## clean TiN(100), reaction Ru(chd)(CO)3 → Ru(chd)(CO)2* + CO* (Ru(chd)(CO)3 = tricarbonyl(1,3-cyclohexadiene)ruthenium) at a full inhibitor layer of ethanol (bound by EtOH → C2H5O* + ½ H2; 6.7 per nm²), less one molecule per cell,, 1.78 nm² cell
rev-vdW-DF2//r2SCAN+rVV10 results
remark: not checked against measurements
reaction energy (from the separated reactants to the adsorbed products): 1.06 eV

## hydroxylated m-HfO2(-111) (2.3 terminal OH/nm², 2.3 bridging OH/nm²), reaction O-H* + HfCl4 → O-HfCl3* + HCl at a full inhibitor layer of (dimethylamino)trimethylsilane (bound by SiMe3(NMe2) + H* → SiC3H9* + C2H7N; 3.1 per nm²), 1.31 nm² cell
r2SCAN+rVV10 results
remark: not checked against measurements; other bonds change too
reaction energy (from the separated reactants to the separated products): 0.53 eV

## amorphous SiO2 with 4.1 OH/nm², reaction Ru(tmm)(CO)3 → Ru(tmm)(CO)2* + CO (Ru(tmm)(CO)3 = tricarbonyl(trimethylenemethane)ruthenium) at a full inhibitor layer of (dimethylamino)dimethyl(octyl)silane (bound by SiMe2(nOct)(NMe2) + H* → SiC10H23* + C2H7N; 2.8 per nm²), less one molecule per cell,, 1.45 nm² cell
ωB97M-V//r2SCAN+rVV10 results
remark: not checked against measurements; one patch of a glass that a learned potential made; the reference layer relaxed to a lower form; the slab has a lower form
reaction energy (from the separated reactants to the adsorbed products): 0.55 eV

## Cu(100) surface with a c(2×2) half layer of Cl in fourfold hollows, reaction MoO2Cl2 → MoO2Cl2 (which only trades Cl with the surface, and is left with no bond to it), 1.01 nm² cell
RPBE//r2SCAN+rVV10 results
remark: not checked against measurements; a product has no bond to the surface, and might desorb
reaction energy (from the separated reactants to the adsorbed products): 0.30 eV

## bare Ru(0001), reaction [C7H5O2]* + Ru(tmm)(CO)3 → [C7H5O2]Ru(tmm)(CO)2* + CO (Ru(tmm)(CO)3 = tricarbonyl(trimethylenemethane)ruthenium) at a full inhibitor layer of benzoic acid (bound by PhCOOH → C7H5O2* + ½ H2; 1.9 per nm²), 1.57 nm² cell
rev-vdW-DF2//r2SCAN+rVV10 results
remark: not checked against measurements
reaction energy (from the separated reactants to the adsorbed products): 0.84 eV
reaction energy (from the separated reactants to the separated products): 1.00 eV

## bare W(110), reaction C7H18NSi* → CH2* + C6H16NSi* at a full inhibitor layer of (diethylamino)trimethylsilane (bound by SiMe3(NEt2) → SiC7H18N* + ½ H2; 2.0 per nm²), 1.48 nm² cell
r2SCAN+rVV10 results
remark: this method missed its lab check on layers' densities and losses; the products may lie far above their lowest places
reaction energy (to the adsorbed products): -0.51 eV